rev-vdW-DF2//r2SCAN+rVV10 gives the reaction O-H* + TiCl4 → O-TiCl3* + HCl (first ligand exchange) on hydroxylated hexagonal La2O3(0001), with 10.0 OH per nm² (1.20 nm² cell) (remark: r2SCAN+rVV10 missed its lab check on barriers; other bonds change too; the products lie above the transition state; the saddle covers only part of the step) an Ea (relative to the adsorbed state) of 0.66 eV.
ωB97M-V//r2SCAN+rVV10 gives the ligand transfer F* + AlCl2(CH3) → Cl* + AlFCl(CH3), which hands Cl to a top Hf atom (originally bonded to 5 F and 3 O) on surface-fluorinated monoclinic HfO2(-111) (F coverage: 18.3 atoms/nm²) (1.31 nm² cell) (remark: r2SCAN+rVV10 missed its lab check on barriers; a higher saddle may lie on the way; a lower path may exist; other bonds change too; the barrier may be largely the molecule's release from another site; the starting site has a lower form; the surface is metastable, as it has a lower form) an activation energy Ea, referenced to the adsorbed state of 1.47 eV, a transition state energy with respect to the separated reactants of 0.03 eV and a reverse barrier height referenced to an intermediate of 0.13 eV.
HSE06-D3(BJ)//r2SCAN+rVV10 predicts that the reaction O-AlMe2* + MeNH2 → O-AlMe(NHMe)* + CH4 (co-reactant's ligand exchange; following O-H* + AlMe3 → O-AlMe2* + CH4; the grafted Al is bonded to one O and one OH of the surface) on α-cristobalite SiO2(101) with 4.9 single silanols per nm² (1.63 nm² cell) (remark: r2SCAN+rVV10 missed its lab check on barriers) has a forward barrier from the adsorbed state of 0.99 eV, a TS energy relative to isolated reactants of -0.20 eV and an activation barrier for the reverse reaction, starting from the adsorbed products of 0.34 eV.
rev-vdW-DF2//r2SCAN+rVV10 predicts that the etch step *NH2 + *NH → *N + NH3(g) (NH3 forming from NH2 and a neighbouring NH; once the site has reacted with 3 HBr) on bare β-Si3N4(0001) (1.50 nm² cell) (remark: not checked against measurements; the initial surface may have a lower form; the surface is metastable, as it has a lower form) has a reaction barrier height of 1.09 eV, an Ea,rev (from adsorbed products) of 1.35 eV and an overall energy barrier (largest increase from any state to a subsequent one, including desorption) of 1.83 eV.
HSE06-D3(BJ)//r2SCAN+rVV10 gives the reaction Si-H* + Al(iBu)3 → Si-Al(iBu)2* + isobutane (ligand exchange on a hydrogen-ended surface) on Si(100)-(2×1):H (one H per dimer atom) (1.18 nm² cell) (remark: not checked against measurements; crowded by its periodic images) a forward barrier from the adsorbed state of 0.93 eV, a TS energy relative to isolated reactants of -0.08 eV, an activation barrier for the reverse reaction, starting from the adsorbed products of 1.45 eV and an overall energy barrier including desorption (largest rise from any state to a subsequent one) of 0.93 eV.
r2SCAN+rVV10 predicts that the etch step (*Ge)2(*GeH)Ge(OH) + H2O(g) + H2O(g) → (*Ge)2Ge(OH)2 + *GeH2 + H2O(g) (H2O breaking the Ge-Ge dimer bond, with a second H2O as the proton's relay) on Ge(100)-(2×1), with one H on each dimer atom (1.28 nm² cell) (remark: this method missed its lab check on barriers) has a forward barrier from the adsorbed state of 1.16 eV, a TS energy relative to isolated reactants of 0.18 eV and an Ea,rev (from adsorbed products) of 0.84 eV.
RPBE//r2SCAN+rVV10 gives the reaction CH3(g) + H* → CH4(g) (abstraction by a radical) at a surface Ge atom next to Si on hydrogen-covered Si(001) with a (2×1) reconstruction (2.36 nm² cell) (remark: r2SCAN+rVV10 missed its lab check on barriers) a forward barrier from the adsorbed state of -0.10 eV, a TS energy relative to isolated reactants of 0.04 eV, an activation barrier for the reverse reaction, starting from the adsorbed products of 1.54 eV and an overall energy barrier including desorption (largest rise from any state to a subsequent one) of 0.13 eV.
RPBE//r2SCAN+rVV10 predicts that the reaction Sn (second layer) + Ge (top layer) → Sn (top layer) + Ge (second layer) (direct exchange between the top two layers; the two bonded atoms swap places directly, with no adatom or vacancy to help) on hydrogen-covered germanium (001) 2×1 surface (2.56 nm² cell) (remark: not checked against measurements) has an activation barrier, largest rise from a minimum to a saddle of 2.15 eV and a reverse barrier (largest rise from a minimum to a saddle) of 2.17 eV.
ωB97M-V//r2SCAN+rVV10 predicts that the reaction H2O(g) + C2H5* → OH* + C2H6(g) (exchange with a surface group; the molecule's H atom bonds to the surface group's C atom, and the rest of the molecule stays on the surface) at a surface Ga atom on H/GaN(0001), with the reaction site excluded from the H coverage (H on three top atoms in four, a neighbouring Ga bears H, 1.05 nm² cell) (remark: not checked against measurements) has an Ea (relative to the adsorbed state) of 1.14 eV, an ETS relative to separated reactants of -0.25 eV and an Ea,rev (from adsorbed products) of 0.73 eV.
r2SCAN+rVV10 gives the reaction O-H* + ZrCp(NMe2)3 → O-Zr(C5H5)(NMe2)2* + HNMe2 (first ligand exchange) on hydroxylated bixbyite In2O3(111), with 3.4 bridging OH per nm² (1.78 nm² cell) (remark: this method missed its lab check on barriers; a barrierless path may exist) an Ea (relative to the adsorbed state) of 0.05 eV, an ETS relative to separated reactants of -1.67 eV and an Ea,rev (from adsorbed products) of 0.20 eV.
RPBE//r2SCAN+rVV10 gives the reaction OH* + AcOH → OAc* + H2O (surface group's replacement) on a-InGaZnO4 slab with a surface OH concentration of 6.9 per nm² (1.16 nm² cell) (remark: not checked against measurements; one patch of a glass that a learned potential made) a forward barrier from the adsorbed state of 0.06 eV, a TS energy relative to isolated reactants of -0.03 eV, an activation barrier for the reverse reaction, starting from the adsorbed products of 0.00 eV and an overall energy barrier including desorption (largest rise from any state to a subsequent one) of 0.06 eV.
rev-vdW-DF2//r2SCAN+rVV10 gives the reaction O-H* + O-AlBr2* → (O)2AlBr* + HBr (later ligand exchange; following O-H* + AlBr3 → O-AlBr2* + HBr; the grafted Al is bonded to one O and two OH of the surface) on hydroxylated α-Al2O3(0001) with 15.3 bridging OH/nm² (1.37 nm² cell) (remark: r2SCAN+rVV10 missed its lab check on barriers) a forward activation energy of 0.39 eV, an Eb,rev from an intermediate state of 0.16 eV and an overall energy barrier including desorption (largest rise from any state to a later one) of 0.71 eV.
r2SCAN+rVV10 gives the etch step CF4(g) → CF3 (on 1 Rh) + F (on 3 Rh) (CF4 breaking its C-F bond) on clean Rh(111) (0.99 nm² cell) (remark: not checked against measurements; r2SCAN+rVV10's magnetism here may be an artefact) an activation energy Ea, referenced to the adsorbed state of 2.03 eV, a transition state energy with respect to the separated reactants of 1.76 eV, an activation energy of the reverse reaction of 2.33 eV and an overall activation barrier (maximum energy increase from any state to a subsequent one) of 2.03 eV.
r2SCAN+rVV10 predicts that the reaction ZnEt2 → ZnEt* + Et* (dissociative adsorption) on clean rutile TiO2(110) (1.15 nm² cell) (remark: this method missed its lab check on barriers; sensitive to the slab's thickness) has an Ea (relative to the adsorbed state) of 0.26 eV, an ETS relative to separated reactants of -0.77 eV, an activation energy of the reverse reaction of 0.71 eV and an effective energy barrier (largest climb from any state to any later state on the path) of 0.26 eV.
r2SCAN+rVV10 predicts that the etch step HF(g) → F (on 1 W) + H (on 1 N) (HF splitting its H-F bond, starting over W and N) on bare tetragonal W2N(001), of the β-Mo2N type (1.46 nm² cell) (remark: not checked against measurements; its electronic state is in doubt; the surface is metastable, as it has a lower form) has an activation energy Ea, referenced to the adsorbed state of 0.20 eV.
HSE06-D3(BJ)//r2SCAN+rVV10 gives the reaction O-H* + O-Y(C5H5)2* → (O)2Y(C5H5)* + CpH (later ligand exchange; following O-H* + YCp3 → O-Y(C5H5)2* + CpH; the grafted Y is bonded to one O and one OH of the surface) on hydroxylated (111) surface of bixbyite-type Y2O3, bearing 3.1 bridging OH groups per square nanometre (1.94 nm² cell) (remark: r2SCAN+rVV10 missed its lab check on barriers) a forward activation energy of 1.92 eV and an Ea,rev (from adsorbed products) of 0.17 eV.